Compound & Symmetry & System & Method & Remark & Result \\
\hline
HfRuN & P4/nmm & - & PET-MAD-S 1.6 (machine-learned potential) & - & compression modulus 266 GPa \\
Si$_{2}$CGe & Fmm2, #42 & - & DFT (r2SCAN) & - & unit cell dimension a 3.493 angstrom; lattice parameter b 8.848 angstrom; unit cell dimension c 8.467 angstrom; density 3.574 g/cc; mean NN distance 1.958 angstrom; smallest first-neighbour distance of silicon 1.925 angstrom \\
Au$_{3}$Rh & Pm$\bar{3}$m, #221 & - & PET-OMat-S (machine-learned potential) & - & Voigt–Reuss–Hill shear modulus 22.10 GPa; modulus of elasticity (Hill average) 63.26 GPa; elastic stiffness constant C$_{11}$ 164.4 GPa; elastic stiffness constant C$_{12}$ 147.9 GPa; elastic stiffness constant C$_{44}$ 41.66 GPa; Voigt-Reuss-Hill Poisson ratio ν$_{VRH}$ 0.431 \\
Sn$_{2}$HfGeN$_{4}$ & Cm, #8 & ε_[010] = +3%, uniaxial & DFT (r2SCAN) & - & volume per atom 15.7 Å³ per atom \\
Y$_{5}$Ge & C2/m, #12 & - & HSEsol & doubtful: the average over energy may be far from the value at the Fermi level itself, and can even change the other way & density of states within about 0.2 eV of the Fermi energy 1.105 states/eV per atom \\
TaRuAl & Cmcm & - & MACE-MPA-0 (machine-learned potential) & - & lowest optical phonon frequency at Γ (imaginary shown as negative) 86.06 cm-1 \\
PtNi3O6 & R3 & - & MACE-MPA-0 (machine-learned potential) & - & volume per atom 10.3 Å³ per atom \\
RuCoAl & Cmcm & - & hybrid DFT (HSE06) & - & density of states within about 0.2 eV of the Fermi energy 0.288 states/eV per atom; spin polarisation in the vicinity of the Fermi level -12.54 %; highest spin moment of any atom 2.297 Bohr magnetons \\